gas-phase reaction InMe3 + H2O → InMe2(OH) + CH4 | transition-state theory on PBE0-D3(BJ) (remark: not checked against measurements; the barrier from the reactants' complex may be much higher) | log10(k_obs/s⁻¹) under pseudo-first-order conditions, 100 Pa co-reactant, 200 °C: -1.0 | log10(k_obs/s⁻¹) under pseudo-first-order conditions, 100 Pa co-reactant, 300 °C: -0.3 | log10(k_obs/s⁻¹) under pseudo-first-order conditions, 100 Pa co-reactant, 400 °C: 0.2
gas-phase reaction Si(nPr)(OMe)3 + NH3 → Si(nPr)(NH2)(OMe)2 + MeOH | transition-state theory on PBE0-D3(BJ) (remark: not checked against measurements; the barrier from the reactants' complex may be much higher) | log10(k_obs/s⁻¹) under pseudo-first-order conditions, 100 Pa co-reactant, 200 °C: -11.1 | log10(k_obs/s⁻¹) under pseudo-first-order conditions, 100 Pa co-reactant, 300 °C: -8.8 | log10(k_obs/s⁻¹) under pseudo-first-order conditions, 100 Pa co-reactant, 400 °C: -7.2